{"compound": "amorphous phase of In-Ga-Zn-O with 10:1:1 cation stoichiometry", "system": "In atom (bonded to 5 O at 2.04 to 2.17 Å), quenched sample no. 2, free of defects", "method": "LAK on r²SCAN geometries", "remark": "such values missed their lab check, which had only other elements; a learned potential made the glass", "¹¹⁵In quadrupole coupling C_Q (eQV_zz/h) [MHz]": 157}
{"compound": "reduced-density amorphous InGaZnO4 (ρ = 5.53 g cm⁻³)", "system": "In atom (bonded to 5 O at 2.10 to 2.27 Å), quenched sample no. 4, free of defects", "method": "LAK on r²SCAN geometries", "remark": "such values missed their lab check, which had only other elements; a learned potential made the glass", "¹¹⁵In quadrupole coupling C_Q (eQV_zz/h) [MHz]": 251}
{"compound": "amorphous phase of In-Ga-Zn-O with 3:1:1 cation stoichiometry", "system": "In atom (bonded to 5 O; to 6 O without the defect; 3.95 Å from the defect) at interstitial H (charge -1; as a hydroxyl; nearest metals In at 2.7 Å, In at 2.8 Å, In at 2.9 Å, In at 3.0 Å and Zn at 3.1 Å)", "method": "LAK on r²SCAN geometries", "remark": "such values missed their lab check, which had only other elements; a learned potential made the glass; metals trap two of the electrons, and in HSE06 such forms are almost never as stable as charge +1; includes a lasting rearrangement of the glass", "¹¹⁵In quadrupole coupling C_Q (eQV_zz/h) [MHz]": 156}
{"compound": "amorphous oxide of In and Zn in the atomic ratio 1:3", "system": "In atom (bonded to 5 O; to 6 O without the defect; 2.57 Å from the defect) at an O vacancy (charge +2; the missing O was bonded to 4 In; nearest metals In at 2.2 Å, In at 2.5 Å, In at 2.6 Å, In at 2.6 Å and Zn at 2.9 Å)", "method": "r2SCAN", "remark": "such values missed their lab check, which had only other elements; a learned potential made the glass", "¹¹⁵In quadrupole coupling C_Q (eQV_zz/h) [MHz]": 367, "electric-field-gradient (EFG) asymmetry η": 0.20}
{"compound": "amorphous phase of In-Ga-Zn-O with 1:2:1 cation stoichiometry", "system": "In atom (bonded to 4 O and 1 H; to 5 O without the defect; 1.91 Å from the defect) at an O vacancy holding two H (charge 0; as two H on metals; the missing O was bonded to 1 In, 2 Ga and 1 Zn; nearest metals Ga at 1.8 Å, Ga at 2.1 Å, In at 2.1 Å, Zn at 2.6 Å and Zn at 3.6 Å)", "method": "LAK on r²SCAN geometries", "remark": "such values missed their lab check, which had only other elements; a learned potential made the glass", "¹¹⁵In quadrupole coupling C_Q (eQV_zz/h) [MHz]": 354}
{"compound": "amorphous phase of In-Ga-Zn-O with 1:1:2 cation stoichiometry", "system": "In atom (bonded to 5 O at 2.10 to 2.25 Å), quenched sample no. 1, free of defects", "method": "HSE06 on r²SCAN geometries", "remark": "such values missed their lab check, which had only other elements; a learned potential made the glass; the sign means little, as η is near 1", "¹¹⁵In quadrupole coupling C_Q (eQV_zz/h) [MHz]": 223}
{"compound": "amorphous phase of In-Ga-Zn-O with 4:1:1 cation stoichiometry", "system": "In atom (neighbours O at 2.09, 2.14, 2.23, 2.28 and 2.29 Å; H at 2.02 Å; nearest metal Zn at 3.14 Å; 2.02 Å from the defect) at an O vacancy holding one H (charge +1; as H on metal; the missing O was bonded to 3 In and 1 Ga; nearest metals In at 2.2 Å, In at 2.2 Å, In at 2.3 Å, Ga at 2.4 Å and In at 3.1 Å)", "method": "r2SCAN", "remark": "such values missed their lab check, which had only other elements; a learned potential made the glass", "¹¹⁵In quadrupole coupling C_Q (eQV_zz/h) [MHz]": 211, "electric-field-gradient (EFG) asymmetry η": 0.29}
{"compound": "amorphous In-Zn oxide (In:Zn = 2:1)", "system": "In atom (bonded to 5 O; 2.62 Å from the defect) at interstitial H (charge +1; as a hydroxyl; nearest metals Zn at 2.4 Å, Zn at 2.5 Å, In at 2.6 Å, In at 2.7 Å and In at 2.9 Å)", "method": "r2SCAN", "remark": "such values missed their lab check, which had only other elements; a learned potential made the glass", "¹¹⁵In quadrupole coupling C_Q (eQV_zz/h) [MHz]": 193, "electric-field-gradient (EFG) asymmetry η": 0.63}
{"compound": "amorphous In-Zn oxide (In:Zn = 1:1)", "system": "In atom (with a share of the trapped electrons; neighbours O at 2.14, 2.17, 2.28, 2.28 and 2.43 Å; nearest metal Zn at 2.78 Å; 1.8 Å from the defect) at an O vacancy (charge 0; the missing O was bonded to 2 In and 1 Zn; nearest metals In at 1.7 Å, Zn at 1.7 Å, In at 1.8 Å, Zn at 3.4 Å and Zn at 3.5 Å)", "method": "r2SCAN", "remark": "such values missed their lab check, which had only other elements; a learned potential made the glass", "¹¹⁵In quadrupole coupling C_Q (eQV_zz/h) [MHz]": 216, "electric-field-gradient (EFG) asymmetry η": 0.63}
{"compound": "amorphous oxide of In and Ga in the atomic ratio 3:1", "system": "In atom (bonded to 6 O; 3.25 Å from the defect) at an O vacancy holding two H (charge +2; as one H on metal and a hydroxyl; the missing O was bonded to 2 In and 2 Ga; nearest metals Ga at 2.0 Å, In at 2.2 Å, Ga at 2.2 Å, In at 2.7 Å and Ga at 3.4 Å)", "method": "r2SCAN", "remark": "such values missed their lab check, which had only other elements; a learned potential made the glass", "¹¹⁵In quadrupole coupling C_Q (eQV_zz/h) [MHz]": 115, "electric-field-gradient (EFG) asymmetry η": 0.33}
{"compound": "amorphous In-Ga-Zn oxide (In:Ga:Zn = 4:2:3)", "system": "In atom (bonded to 5 O; 3.60 Å from the defect) at interstitial H (charge +1; as a hydroxyl; nearest metals Zn at 2.4 Å, Zn at 2.5 Å, Zn at 2.6 Å, In at 2.8 Å and In at 3.6 Å)", "method": "r2SCAN", "remark": "such values missed their lab check, which had only other elements; a learned potential made the glass; includes a lasting rearrangement of the glass", "¹¹⁵In quadrupole coupling C_Q (eQV_zz/h) [MHz]": -285, "electric-field-gradient (EFG) asymmetry η": 0.28}
{"compound": "amorphous phase of In-Ga-Zn-O with 2:1:1 cation stoichiometry", "system": "In atom (with a share of the trapped electrons; neighbours O at 2.11, 2.20, 2.28 and 2.28 Å; nearest metal In at 2.91 Å; 2.24 Å from the defect) at an O vacancy (charge 0; the missing O was bonded to 4 In; nearest metals In at 1.9 Å, In at 2.2 Å, In at 2.6 Å, In at 2.7 Å and Zn at 3.2 Å)", "method": "LAK on r²SCAN geometries", "remark": "such values missed their lab check, which had only other elements; a learned potential made the glass", "¹¹⁵In quadrupole coupling C_Q (eQV_zz/h) [MHz]": -195, "electric-field-gradient (EFG) asymmetry η": 0.32}
{"compound": "amorphous oxide of In and Zn in the atomic ratio 1:2", "system": "In atom (bonded to 6 O; 3.81 Å from the defect) at an O vacancy holding one H (charge +1; as H on metal; the missing O was bonded to 4 In; nearest metals In at 1.9 Å, In at 2.2 Å, In at 2.5 Å, Zn at 2.9 Å and In at 2.9 Å)", "method": "HSE06 on r²SCAN geometries", "remark": "such values missed their lab check, which had only other elements; a learned potential made the glass", "¹¹⁵In quadrupole coupling C_Q (eQV_zz/h) [MHz]": 333}
{"compound": "amorphous phase of In-Ga-Zn-O with 1:3:2 cation stoichiometry", "system": "In atom (bonded to 6 O at 2.08 to 2.28 Å), quenched sample no. 4, free of defects", "method": "r2SCAN", "remark": "such values missed their lab check, which had only other elements; a learned potential made the glass", "¹¹⁵In quadrupole coupling C_Q (eQV_zz/h) [MHz]": -221, "electric-field-gradient (EFG) asymmetry η": 0.61}
{"compound": "amorphous In-Ga-Zn oxide (In:Ga:Zn = 2:1:2)", "system": "In atom (bonded to 4 O; to 5 O without the defect; 2.42 Å from the defect) at an O vacancy (charge 0; the missing O was bonded to 3 In and 1 Ga; nearest metals Ga at 1.6 Å, In at 1.9 Å, In at 2.4 Å, In at 2.4 Å and Ga at 3.5 Å)", "method": "LAK on r²SCAN geometries", "remark": "such values missed their lab check, which had only other elements; a learned potential made the glass", "¹¹⁵In quadrupole coupling C_Q (eQV_zz/h) [MHz]": -239}
{"compound": "amorphous In2O3 (a-In2O3)", "system": "In atom (bonded to 5 O; 3.17 Å from the defect) at an O vacancy holding one H (charge -1; as H on metal; the missing O was bonded to 3 In; nearest metals In at 2.1 Å, In at 2.4 Å, In at 2.5 Å, In at 3.2 Å and In at 3.6 Å)", "method": "HSE06 on r²SCAN geometries", "remark": "such values missed their lab check, which had only other elements; a learned potential made the glass; it may ionize in a larger cell; metals trap two of the electrons, and in HSE06 such forms are almost never as stable as charge +1; includes a lasting rearrangement of the glass", "¹¹⁵In quadrupole coupling C_Q (eQV_zz/h) [MHz]": 196}
{"compound": "amorphous phase of In-Ga-Zn-O with 2:2:1 cation stoichiometry", "system": "In atom (bonded to 6 O; to 5 O without the defect; 2.94 Å from the defect) at interstitial H (charge -1; as a hydroxyl; nearest metals In at 2.6 Å, Ga at 2.7 Å, In at 2.8 Å, In at 2.9 Å and In at 2.9 Å)", "method": "HSE06 on r²SCAN geometries", "remark": "such values missed their lab check, which had only other elements; a learned potential made the glass; the structure isn't a minimum in HSE06; metals trap two of the electrons, and in HSE06 such forms are almost never as stable as charge +1; includes a lasting rearrangement of the glass; the sign means little, as η is near 1", "¹¹⁵In quadrupole coupling C_Q (eQV_zz/h) [MHz]": 187}
{"compound": "amorphous phase of In-Ga-Zn-O with 5:1:6 cation stoichiometry", "system": "In atom (bonded to 4 O; to 5 O without the defect; 2.40 Å from the defect) at an O vacancy (charge 0; the missing O was bonded to 1 In, 1 Ga and 1 Zn; nearest metals Ga at 1.5 Å, Zn at 1.7 Å, In at 2.4 Å, Zn at 3.2 Å and In at 3.7 Å)", "method": "HSE06 on r²SCAN geometries", "remark": "such values missed their lab check, which had only other elements; a learned potential made the glass", "¹¹⁵In quadrupole coupling C_Q (eQV_zz/h) [MHz]": -299}
{"compound": "amorphous In-Ga-Zn oxide (In:Ga:Zn = 3:2:1)", "system": "In atom (bonded to 6 O; 2.06 Å from the defect) at an O vacancy (charge +2; the missing O was bonded to 3 In and 1 Ga; nearest metals In at 2.1 Å, In at 2.5 Å, In at 2.5 Å, Ga at 2.8 Å and Ga at 3.7 Å)", "method": "LAK on r²SCAN geometries", "remark": "such values missed their lab check, which had only other elements; a learned potential made the glass", "¹¹⁵In quadrupole coupling C_Q (eQV_zz/h) [MHz]": -237}
{"compound": "amorphous oxide of In and Ga in the atomic ratio 1:2", "system": "In atom (bonded to 5 O at 2.10 to 2.20 Å), quenched sample no. 1, free of defects", "method": "HSE06 on r²SCAN geometries", "remark": "such values missed their lab check, which had only other elements; a learned potential made the glass", "¹¹⁵In quadrupole coupling C_Q (eQV_zz/h) [MHz]": 156}
{"compound": "amorphous oxide of In and Ga in the atomic ratio 2:1", "system": "In atom (bonded to 4 O at 2.04 to 2.16 Å), quenched sample no. 2, free of defects", "method": "r2SCAN", "remark": "such values missed their lab check, which had only other elements; a learned potential made the glass", "¹¹⁵In quadrupole coupling C_Q (eQV_zz/h) [MHz]": 268, "electric-field-gradient (EFG) asymmetry η": 0.41}
{"compound": "amorphous phase of In-Ga-Zn-O with 5:1:3 cation stoichiometry", "system": "In atom (bonded to 6 O; 3.89 Å from the defect) at an O vacancy holding one H (charge +1; as H on metal; the missing O was bonded to 2 In, 1 Ga and 1 Zn; nearest metals In at 2.0 Å, In at 2.2 Å, Zn at 2.5 Å, Ga at 2.8 Å and Zn at 3.6 Å)", "method": "r2SCAN", "remark": "such values missed their lab check, which had only other elements; a learned potential made the glass; the structure isn't a minimum in HSE06", "¹¹⁵In quadrupole coupling C_Q (eQV_zz/h) [MHz]": 100, "electric-field-gradient (EFG) asymmetry η": 0.86}
{"compound": "amorphous phase of In-Ga-Zn-O with 3:1:2 cation stoichiometry", "system": "In atom (bonded to 5 O at 2.07 to 2.34 Å), quenched sample no. 6, free of defects", "method": "r2SCAN", "remark": "such values missed their lab check, which had only other elements; a learned potential made the glass; the sign means little, as η is near 1", "¹¹⁵In quadrupole coupling C_Q (eQV_zz/h) [MHz]": 180, "electric-field-gradient (EFG) asymmetry η": 0.96}
{"compound": "amorphous oxide of In and Ga in the atomic ratio 1:1", "system": "In atom (bonded to 5 O; to 6 O without the defect; 3.40 Å from the defect) at interstitial H (charge -1; as H on metal; nearest metals Ga at 1.8 Å, In at 2.0 Å, In at 2.7 Å, In at 3.1 Å and In at 3.4 Å)", "method": "r2SCAN", "remark": "such values missed their lab check, which had only other elements; a learned potential made the glass; usually not the lowest form at this charge; includes a lasting rearrangement of the glass", "¹¹⁵In quadrupole coupling C_Q (eQV_zz/h) [MHz]": 202, "electric-field-gradient (EFG) asymmetry η": 0.21}